Simulation summary

Crystal & Space group & System & Theory & Result \\
\hline
Ag₂CuAl₂ & R3m & neutral Ag vacancy (next to 9 Ag and 3 Cu), 35-atom host supercell & r2SCAN+SOC & density of states within about 0.4 eV of the Fermi level 0.295 states/eV per atom \\
NbMo₃ & Fm3̄m & - & vdW-DF3-opt2 & density of states within about 0.4 eV of the Fermi level 0.540 states/eV per atom \\
CuAl2-type Ta2Ni & I4/mcm & - & MS0 & density of states within about 0.4 eV of the Fermi level 0.883 states/eV per atom \\
V4Cr3Ga & P4/mmm & - & HISS & density of states within about 0.4 eV of the Fermi level 0.507 states/eV per atom \\
Ca₂MgPt₄Si₃ & P4̄m2 & - & PBEsol & density of states within about 0.4 eV of the Fermi level 0.511 states/eV per atom \\
Ti₂RhPtGa₂ & P6̄m2 & Nb at the Ti position, x_Nb = 25% & r²SCAN & density of states within about 0.4 eV of the Fermi level 0.542 states/eV per atom \\
niobium trisulfide-I & - & Mn at the Nb position (site 2 of 2), 1 in every 8 substituted & rVV10 & density of states within about 0.4 eV of the Fermi level 0.203 states/eV per atom; spin polarisation near the Fermi level 9.66 %; net spin moment of the cell 4.001 μB; largest spin moment on one atom 3.549 μB \\
Sr₃Mg₂ & P4/mmm & neutral Sr vacancy (site 4 of 4), 40-atom host supercell & r²SCAN & density of states within about 0.4 eV of the Fermi level 0.970 states/eV per atom \\
MgY₂Ag₅ & I4/mmm & - & BEEF-vdW & density of states within about 0.4 eV of the Fermi level 0.582 states/eV per atom \\
Ir₅In₃ & Cmmm & - & HSE06 & density of states within about 0.4 eV of the Fermi level 0.482 states/eV per atom; shear modulus (Hill average) 98.94 GPa; Young's modulus (Hill average) 260.1 GPa; Poisson's ratio (Hill average) 0.315 \\
NiAu₄Cu₂ & I4/mmm & - & r²SCAN & density of states within about 0.4 eV of the Fermi level 0.440 states/eV per atom \\
VRh3 & P63/mmc & - & LDA & density of states within about 0.4 eV of the Fermi level 0.767 states/eV per atom \\
TiCoNi₂Al₄ & P4/mmm & Nb at the Ti position, 1 in every 4 substituted & MS0 & density of states within about 0.4 eV of the Fermi level 0.524 states/eV per atom \\
Ra₂HgAs₂ & P4/mbm & - & OFR2 & density of states within about 0.4 eV of the Fermi level 0.471 states/eV per atom \\
Ru₃CoRh₂Al₆ & Cmmm & neutral Al vacancy (14-fold site), 36-atom host supercell & PBEsol & density of states within about 0.4 eV of the Fermi level 0.629 states/eV per atom \\
LiUFe4P4 & Cmmm & S substituting for P (site 1 of 2), 25% S & r²SCAN & density of states within about 0.4 eV of the Fermi level 0.696 states/eV per atom \\